{"formula": "Sn2YMg", "sg": "P4/mmm, #123", "xc": "PET-OMat-S (machine-learned potential)", "formation energy from the elements [eV/atom]": -0.50}
{"formula": "Cu2SrBaS2F2", "sg": "P4mm, #99", "xc": "DFT-r2SCAN", "remark": "doubtful", "hole effective mass (harmonic mean over directions) [m0]": 1.044}
{"formula": "HgAgCuSiTe4", "sg": "I-4, #82", "xc": "DFT-PBEsol", "shear sound speed (polycrystalline) [km s⁻¹]": 1.671, "elastic-constant Debye temperature TD [K]": 182.2}
{"formula": "YMg2Sr", "sg": "Fm-3m, #225", "xc": "DFT (LDA)", "formation energy from the elements [eV/atom]": -0.01}